Calculated properties

PET-MAD-S 1.6 (machine-learned potential) run on Ba4Te3O (Pm-3m, cubic) (remark: doubtful: the cell and its end members may not have kept one structure) finished: enthalpy of mixing ΔH_mix from the Fm-3m end members BaO and BaTe = 330.2 meV atom⁻¹
PET-MAD-S 1.6 (machine-learned potential) run on Ba2TeO (P4/mmm, tetragonal) (remark: doubtful: the cell and its end members may not have kept one structure) finished: enthalpy of mixing ΔH_mix from the Fm-3m end members BaO and BaTe = 546.1 meV atom⁻¹
TPSS run on Ba4TeO3 (Pm-3m) (remark: doubtful: it includes the strain energy of another functional's geometry) finished: enthalpy of mixing ΔH_mix from the Fm-3m end members BaO and BaTe = 534.8 meV atom⁻¹